First-principles data

DD-RSH-CAM with spin-orbit coupling gives Mg3BeTe4 [Pmn2_1] a calculated excess of the least direct gap over the band gap by DD-RSH-CAM of 0.00 eV.
r2SCAN predicts that YBiO3 [P4/nmm] has a density of 7.18 g/cm³, an energy above competing phases of 57 meV/atom and a cohesive energy of 5.53 eV/atom.
HSE06 predicts that CaO2 [I4/mmm] has a calculated least direct gap of 5.05 eV.
r²SCAN+rVV10 predicts that La4C9 [R3c] has a calculated band gap of 0.7 eV.
HSE06+D3 gives BaSrZnGaPO3 [P4/nmm] a net moment of 0.0 μB per atom.
r²SCAN+U predicts that Cs4Mo4(NSO3)(SO4)7 [P1] has a shear modulus of 19 GPa and a Young's modulus of 47 GPa.
r2SCAN predicts that Mg14Rh6IrCu21 [R-3] has a net moment of 0.0 μB per atom.
RPBE predicts that the SmNiSb2(101) surface [P4/nmm] (remark: on (101), nearest to Ni and Sm) has a barrier to splitting gaseous CO in RPBE of 0.75 eV, a barrier to splitting adsorbed CO in RPBE of 1.98 eV and a transition-state energy for splitting CO in RPBE of 0.75 eV.
r2SCAN predicts that La6Cu16Al7 [Fm-3m] has an energy of formation of -0.3 eV per atom.
the study of adsorption in HSE06 (starting from r²SCAN's structures) gives the (101) surface plane of anatase (TiO2) (slab: large) an adsorption energy of H2O by HSE06 of -0.67 eV, an adsorption energy of NH3 by HSE06 of -0.93 eV and an adsorption energy of H2O less that of NH3 by HSE06 of 0.26 eV.
r²SCAN+rVV10 predicts that Si4B2O11 [C2/m] has a volume of 19 Å³ per atom.
r2SCAN gives Ca5Sc2O8 [C2/m] a calculated band gap of 4.2 eV.
revTPSS predicts that Ti3PtAuC2 [P2/m] has an energy of formation of -0.8 eV per atom.
r2SCAN predicts that TiMoGa6 [P4/mmm] has a density of 7.73 g/cm³, an energy above competing phases of 35 meV/atom, a cohesive energy of 3.67 eV/atom and a states at Fermi level of 0.38 per eV per atom.
r²SCAN+rVV10 predicts that LuGaAs2 [P3m1] has a density of 6.98 g/cm³, an energy above competing phases of 284 meV/atom and a cohesive energy of 4.22 eV/atom.
r²SCAN+rVV10 gives the Li2Rh3Sn(20-21) surface [P-3m1] a surface energy of 1.9 J/m².
r2SCAN gives Cu2CdGeSeS3 [Cm] a bulk modulus of 74 GPa.
r2SCAN gives Si2O3Se [Ima2] a bulk modulus of 26 GPa.
optB86b-vdW gives Ac3Bi2 [R-3m] a largest atomic moment of 0.23 μB, a magnetisation of 0.00 T, a size of the spin polarisation at Fermi level of 0.00 % and a lead of parallel spins over the best other order of -14 meV per magnetic atom.
r2SCAN predicts that the HfZr4Ge3(101) surface [I4/mcm] has a surface energy of 1.7 J/m².
r²SCAN+rVV10 predicts that NaNbS6 [Cc] has a density of 3.07 g/cm³, an energy above competing phases of -23 meV/atom and a cohesive energy of 4.08 eV/atom.
r²SCAN+rVV10 predicts that GaMoTe2S [R3m] has a density of 6.20 g/cm³, an energy above competing phases of 69 meV/atom and a cohesive energy of 3.89 eV/atom.
r2SCAN predicts that Sn7Nb12O44 [P-1] has a bulk modulus of 137 GPa.
r2SCAN gives Ni5Pt3O12 [R-3] a bulk modulus of 212 GPa.
r2SCAN gives Mg12GeAs3N4 [Im-3m] a net moment of 0.0 μB per atom.
r²SCAN+U predicts that Ca10CoCr9O40 [I-4m2] has a bulk modulus of 79 GPa.
PBEsol predicts that BaTi30Mo6N39 [P-31m] has a volume of 10 Å³ per atom.
PET-OMat corrected by r²SCAN, by classical dynamics gives Bi6IrO12 [R-3] an activation energy of O's diffusion with 2% of its sites empty, in dynamics under a potential corrected by DFT of 0.70 eV, a log10 of O's tracer diffusion coefficient (or its upper limit) at 1200 K with 2% of its sites empty, in dynamics under a potential corrected by DFT of -5.95 cm²/s and a log ionic conductivity of O (or its upper limit) at 1200 K with 2% of its sites empty of -1.00 log₁₀ of S/cm.
DD-RSH-CAM with spin-orbit coupling predicts that Sc2GeSe4 [Fd-3m] has a calculated band gap of 1.2 eV.
HSE06 predicts that CaPbGeO4 [Pnma] has a calculated band gap of 4.2 eV.
r2SCAN predicts that PbO [P4/nmm] has an energy of formation of -1.2 eV per atom. When it is measured, the formation enthalpy is -219.2 kJ/mol, or -1.136 eV/atom (red form).
HSE06 gives Be2Si3CN4 [F222] an energy of formation of -1.1 eV per atom.